{"compound": "Nb₂CGa MAX phase", "method": "r2SCAN+SOC", "electronic DOS in a window of about ±0.2 eV centered on the Fermi energy [states/eV per atom]": 0.423}
{"compound": "alpha-Fe", "system": "+3% biaxial strain in the (001) plane", "observed": "unstrained Fe (bcc, Im-3m): ordered moment = 2.2 μB (for Fe, 0 K, neutron diffraction)", "method": "revTPSS", "electronic DOS in a window of about ±0.2 eV centered on the Fermi energy [states/eV per atom]": 0.966, "avg. Fermi velocity vF [10⁵ m/s]": 3.852, "spin polarisation in the vicinity of the Fermi level [%]": 38.63, "maximum local spin moment [μB]": 2.214, "E(ε) − E(0) [meV atom⁻¹]": 18.64, "mean in-plane normal stress in the tension-positive convention [GPa]": 8.784}